Calculated properties

compound	case	functional	remark	N(E) within ~0.2 eV of EF [states/eV per atom]
B1 LuS (110)	9.4 Å thick film	PBEsol	doubtful	0.664